Computed values

r2SCAN+U predicts that triclinic CuPtF6 (P-1) (remark: the magnetic order is undecided) has a net magnetic moment μ of 0.1 Bohr magnetons per atom.
r2SCAN predicts that the (001) surface plane of orthorhombic YPtCu (Cmcm) has a γ_surf of 1.3 J/m².
r2SCAN gives the (111) surface plane of monoclinic In2Ti2O7 (C2/m) a VBM depth below vacuum of 7.1 eV.
derived from the RPA on formation and cohesion (on r2SCAN's orbitals) gives tetragonal ZrNbH4 (P4/mmm) an E_form(RPA) normalised by the number of H atoms of -0.559 eV.
r2SCAN gives the (010) surface plane of orthorhombic NiIrO4 (Cmmm) a workfunction of 6.8 eV.
the RPA on formation and cohesion (on r2SCAN's orbitals) predicts that tetragonal Zr3Co2Zn (P4/mmm) has a RPA cohesive energy of 4.79 eV per atom.
AFQMC on cohesion (against r2SCAN+rVV10) predicts that rhombohedral BaSrNI (R-3m) has an auxiliary-field quantum Monte Carlo correction to the cohesive energy of -0.20 eV per atom.
AFQMC on cohesion (with the RPA's size correction) gives HgMoO4 (C2/c) an AFQMC cohesive energy of 4.51 eV per atom and a relative correlation contribution to the cohesive energy of 63.6 %.